Simulation summary

| formula | symmetry | case | functional | remark | result |
|---|---|---|---|---|---|
| Ti | P63/mmc | twin-like I3 (T2) stacking fault on (0001) planes | RPBE on r2SCAN geometries | not checked against measurements | fault energy per unit area 335 mJ/m² |
| I2 stacking fault on (0001) in a random wurtzite Al0.833Sc0.167N alloy | - | no segregation | PBEsol on r2SCAN geometries | the same calculation in r2SCAN missed its lab check | SFE 321 mJ/m² |
| Ru | Fm-3m | (111) ISF, 3% tensile strain normal to the plane, including the work done against the constant normal stress | DFT-r2SCAN | not checked against measurements | fault energy per unit area -429 mJ/m² |
| InP | F-43m | antiphase domain boundary on (110), hole-doped to 2×10²⁰ free carriers/cm³, after lateral sliding from ideal registry | LDA on r2SCAN geometries | not checked against measurements | fault energy per unit area 354 mJ/m² |
| ZnO | P63mc | intrinsic I_1 fault on the (0001) plane, 10×10²⁰ h⁺/cm³ in the valence band | DFT-r2SCAN | not checked against measurements | fault energy per unit area 33.8 mJ/m² |
| AlAs | F-43m | (111) ISF, 2×10²⁰ h⁺/cm³ in the valence band | HSE06 on r2SCAN geometries | not checked against measurements | fault energy per unit area 21.6 mJ/m² |
| ZnS | F-43m | antiphase domain boundary on (110), with in-plane displacement from the ideal configuration, biaxial strain ε_∥ = +2% | LDA on r2SCAN geometries | not checked against measurements | fault energy per unit area 2273 mJ/m² |
| C | Fd-3m | inclusion of four hexagonally stacked layers on (111), both faces together | LDA on r2SCAN geometries | not checked against measurements | fault energy per unit area 587 mJ/m² |